First-principles data

## a shorted capacitor of polar (Pca21) Hf0.5Zr0.5O2 (001) between Ti-ended TiN(111) electrodes, 8 cation planes thick, ordered alloy, rock-salt TiN strained to fit the film, abrupt single-domain model, polarization counted from cubic fluorite, with 1/2 O removed and 1/2 N added for each outermost cation at its top interface
LDA on r²SCAN+rVV10 geometries results
remark: not checked against measurements
change in mean electron barrier of both interfaces on polarization reversal (P$_{up}$ − P$_{down}$): -0.02 eV
energy difference between the two polarisation directions (upward minus downward): -0.08 J m-2

## shorted Hf$_{0.5}$Zr$_{0.5}$O$_{2}$ FeCAP (Pca21 phase, (001) orientation) with RuAl(110) on both sides, 8 cation planes thick, ordered alloy, CsCl-type RuAl strained to fit the film, abrupt single-domain model, polarization counted from cubic fluorite, with 1/2 O added for each outermost cation at its top interface
LDA on r²SCAN+rVV10 geometries results
remark: not checked against measurements
change in mean electron barrier of both interfaces on polarization reversal (P$_{up}$ − P$_{down}$): -0.02 eV
energy difference between the two polarisation directions (upward minus downward): -0.25 J m-2

## a shorted capacitor of polar (Pca21) ZrO2 (001) between Mo(110) electrodes, 8 cation planes thick, bcc Mo strained to fit the film, abrupt single-domain model, polarization counted from cubic fluorite, with 1/2 O added and 1/2 H added for each outermost cation at its top interface
r²SCAN+rVV10 results
remark: not checked against measurements
change in mean electron barrier of both interfaces on polarization reversal (P$_{up}$ − P$_{down}$): 0.06 eV
energy difference between the two polarisation directions (upward minus downward): -0.13 J m-2
first-order estimate of the voltage applied to the top electrode for equal stability of both polarities: 0.12 V

## a shorted capacitor of polar (Pca21) ZrO2 (111) between Ru(0001) electrodes, 6 cation planes thick, hcp Ru strained to fit the film, abrupt single-domain model, polarization counted from cubic fluorite, with 1/2 O added and 1/2 H added for each outermost cation at its top interface
LDA on r²SCAN+rVV10 geometries results
remark: not checked against measurements
change in mean electron barrier of both interfaces on polarization reversal (P$_{up}$ − P$_{down}$): 0.07 eV
energy difference between the two polarisation directions (upward minus downward): -0.50 J m-2

## (001)-oriented polar orthorhombic Hf$_{0.5}$Zr$_{0.5}$O$_{2}$ (space group Pca2_1) between short-circuited (110)-oriented tungsten electrodes, 8 cation planes thick, ordered alloy, bcc W strained to fit the film, abrupt single-domain model, polarization counted from cubic fluorite, with Sc in place of all the outermost cations and 1/2 O removed for each outermost cation at its top interface
RPBE on r²SCAN+rVV10 geometries results
remark: not checked against measurements
change in mean electron barrier of both interfaces on polarization reversal (P$_{up}$ − P$_{down}$): -1.03 eV
energy difference between the two polarisation directions (upward minus downward): -0.11 J m-2